{"formula": "melt-quenched amorphous InGaZnO4 (quench rate 3 K/ps)", "case": "O atom (bonded to 1 In, 1 Ga and 1 Zn; 2.73 Å from the defect) at an O vacancy (charge 0; the missing O was bonded to 1 In, 1 Ga and 2 Zn; nearest metals Ga at 1.5 Å, Zn at 1.5 Å, In at 2.2 Å, Zn at 2.5 Å and Zn at 3.6 Å)", "xc": "HSE06 on r2SCAN geometries", "remark": "such values missed their lab check; a learned potential made the glass", "nuclear quadrupole coupling constant C_Q of ¹⁷O [MHz]": 6.11}
{"formula": "reactant complex of the gas-phase oxygen transfer Rh(acac)(CO) + N2O → RhO(acac)(CO) + N2", "case": "singlet; acac: acetylacetonate", "xc": "PBE0-D3(BJ)//ωB97X-D3(BJ)", "remark": "not checked against measurements", "enthalpy minus the summed enthalpies of the isolated reactants, all at 298 K [kJ mol⁻¹]": -101.0}
{"formula": "3C-SiC (F-43m) with Sn on 3.12% of the C sites (1.5×10²¹ cm⁻³)", "case": "periodic array of neutral dopants, at the undoped r2SCAN lattice, no spin-orbit coupling", "xc": "HSE06 on r2SCAN geometries", "remark": "not checked against measurements", "dopant-induced CB edge shift (host-core reference) [eV]": -0.028, "remaining spectral weight at the bottom of the conduction band [%]": 96, "Sn share of the CB edge [%]": 3.8}
{"formula": "formation of CuH⁺ by gas-phase elimination of atomic F from the rearranged molecular ion CuHF⁺", "xc": "ωB97M-V//ωB97X-D3(BJ)", "remark": "not checked against measurements", "dissociation energy at 0 K [eV]": 5.62}